Calculated properties

compound, space group, system, functional, result
NaRa₂ReO₆, Fm-3m, -, r2SCAN meta-GGA, formation energy -2.48 eV/atom
Pd₃In, Pm-3m, -, DFT (PBEsol), volume 15.7 Å³/atom
Hf5Al4, P63/mcm, -, DFT (PBEsol), calculated band gap 0.00 eV
Cd₃MnTe₄, R3m, alternating spin-up and spin-down (0001) planes, r2SCAN meta-GGA, magnetic moment 0.00 μB/atom